Q: What does DFT-r2SCAN give for the Bi_{Ge}-O_{i} complex in diamond-cubic germanium in Fd-3m (net magnetization 1 μB (q = 0), 0 μB (q = -1)) (remark: one charge is never the lowest (negative U); the pair isn't bound at some charges; the carrier changes its orbital on the way; from an extrapolated curve; such barriers missed their lab check, and real ones can be far lower)?
A: The classical electron-capture energy barrier from the crossing of the configuration-coordinate curves, initial charge 0 is 0.01 eV and the classical hole-capture energy barrier from the crossing of the configuration-coordinate curves, initial charge -1 is 0.00 eV.

Q: What does HISS + one-dimensional multiphonon theory with HSE06 coupling give for As on N's site in wurtzite AlN in P63mc (net spin 1 μB at charge +1 and 0 μB at charge 0) (remark: from an extrapolated curve; such values missed their lab check badly, and real capture can be far faster)?
A: The direct multiphonon-emission cross section for valence-band hole capture at 300 K, q = 0 is 4.4e-16 cm².

Task: estimate the transition-state theory on ωB97M-V//r²SCAN+rVV10 result for the reaction Cl* + H* → HCl(g) (recombinative desorption) at two bonded surface atoms (In-Cl and P-H) on otherwise clean InP(110) surface (periodic surface cell, 1.47 nm²) (remark: r2SCAN+rVV10 missed its lab check on barriers).
Answer: log10[k(400 °C)/s⁻¹] 1.2, log10[k(550 °C)/s⁻¹] 3.4 and log10[k(700 °C)/s⁻¹] 4.8

Q: What does CCSD(T)//ωB97X-D3(BJ) give for the gas-phase dissociative ionization e⁻ + InMe3(OMe2) → InMe2(OMe2)⁺ + CH3 + 2 e⁻ (remark: not checked against measurements)?
A: The thermodynamic threshold energy at 0 K is 7.87 eV.